First-principles data

r²SCAN+rVV10 run on alpha-cristobalite SiO2 (101) surface carrying 4.9 × 10¹⁴ single silanols/cm², band of the Si-O stretch of O bonded to Hf and Si (mixed with the Hf-O stretch of O bonded to Hf and Si; one mode per cell) at the reacting site before the step O-HfCl3* + H → O-HfCl2* + HCl (earlier: HfCl4 binds at O-H and loses Cl as HCl), in-plane cell area of 1.6 nm² finished: average interatomic distance in the bonds that stretch = 1.620 Å, bond-projected interatomic force constant in Cartesian coordinates = 23.5 eV/Å², relative weight of the specified vibration in the band = 55 %